According to DFT-PBE, Zr2Ti2VN5 (zirconium titanium vanadium nitride) (Immm, No. 71) (remark: not the ground state) has a net magnetic moment of 0.16 μB per atom.
According to rigid-ion Morse (force field), the ordered Mg0.5Zn0.5O (100) surface (Cmmm, No. 65) (3.9 Å thick film) has a surface energy of 3.01 J/m².
At the MACE-MPA-0 (machine-learned potential) level, SiC2O6 (C222, No. 21) shows a volume of 10.2 Å³ per atom.
At the DFT-PBE level, a (100)-oriented surface of TiTaS2 (titanium tantalum sulfide) (Imm2, No. 44) (4.9 Å thick film) shows a density of states within about 0.2 eV of the Fermi level of 0.536 states/eV per atom.
At the optB88-vdW level, SbVO4 (I-4m2, No. 119) (remark: not the ground state) shows a net magnetic moment of 0.31 μB per atom.
According to rigid-ion Morse (force field), ordered Ba0.5Sr0.5ZrO3 (I-42m, No. 121) (remark: without LO-TO splitting) has a highest zone-center phonon frequency of 943 cm⁻¹.
At the DFT-r2SCAN level, a (100)-oriented surface of CsAuO (cesium gold oxide) (Cmcm, No. 63) (5.8 Å thick film) shows an electron affinity of 0.86 eV.
At the DFT (LDA) level, ordered ZnSe0.5Te0.5 (P-4m2, No. 115) shows a volume of 24.2 Å³ per atom.